Computed values

Pt<sub>3</sub>Rh<sub>3</sub>Mg<sub>4</sub>In<sub>2</sub> (Pmma), (2,2) superlattice; PBEsol; cell volume per atom: 15.5 Å³ per atom
TiPtGeSi (Pm); SevenNet-0 (machine-learned potential); cell volume per atom: 16.4 Å³ per atom
Ba2SbSnAs (P21/m); r2SCAN; cell volume per atom: 39.2 Å³ per atom
Sr<sub>2</sub>AlInSn<sub>3</sub> (Cm), (1,1) superlattice; PBEsol; cell volume per atom: 28.1 Å³ per atom